DFT results

Crystal, Case, Method, Remark, IR intensity per cell with the field normal to the surface [km/mol]
(101)-oriented alpha-cristobalite SiO2 with 4.9 Q3 Si-OH surface sites per nm², "band of the Hf-O stretch of O bonded to Hf and Si (mixed with the Hf-O stretch of OH bonded to Hf; one mode per cell) at the reacting site after the step Hf-O-H* + SiH(NMe2)3 → Hf-O-SiH(NMe2)2* + HNMe2 (earlier: HfCl4 binds at O-H and loses Cl as HCl, then H2O replaces the grafted group's Cl with OH, releasing HCl (three times)), in-plane cell area of 1.6 nm²", DFT-PBEsol, "not checked against measurements; the product may have lower forms; less sure, as it couples to atoms that were held", 0.2
clean Si(001)-2×1, "band of the antisymmetric Si-H stretch of SiH2 bonded to Cl and Ge (one mode per cell) at the reacting site after the step SiH3Cl(g) → SiH2Cl* + H* (at neighbouring atoms of two dimers in one row (bare Si and bare Ge)), 2.4 nm² cell", r2SCAN+rVV10, not checked against measurements; the product may have lower forms, 0.3
β-Si3N4(0001) with 6.0 NH2 and 6.0 NH per nm², "band of the antisymmetric N-H stretch of weakly hydrogen-bonded NH2 bonded to Si (3 modes per cell) at the reacting site before the step N-H* + SiPh(OMe)3 → N-SiPh(OMe)2* + MeOH, 1.5 nm² cell", r2SCAN+rVV10, not checked against measurements, 11
amorphous InGaZnO4 with 6.9 OH/nm², "band of the O-H stretch of hydrogen-bonded OH bonded to Ga and In (the lower in wavenumber of 2 such; one mode per cell) at the reacting site before the step O-H* + O-WF5* → (O)2WF4* + HF (earlier: WF6 binds at O-H and loses F as HF), in-plane cell area of 1.2 nm²", r2SCAN+rVV10, "not checked against measurements; one small patch, and a learned potential made the glass", 15
bare (0001)-oriented Ru, "band of the C-H stretch of CH3 bonded to N (the 4th highest in wavenumber of 5 such; 2 modes per cell) at the reacting site after the step Hf(NMe2)4 → Hf(NMe2)3* + NMe2*, in-plane cell area of 1.0 nm²", DFT-PBEsol, not checked against measurements; the product may have lower forms, 0.7
hydroxylated alpha-Al2O3 (0001) carrying 15.3 × 10¹⁴ bridging OH/cm², "band of the antisymmetric C-H stretch of CH3 bonded to Si (6 modes per cell) at the reacting site before the step O-SiMe3* + AlMe3 → O-AlMe2* + SiMe4 (earlier: SiMe3(NMe2) binds at O-H and loses NMe2 as HNMe2), in-plane cell area of 1.4 nm²", rev-vdW-DF2, not checked against measurements, 30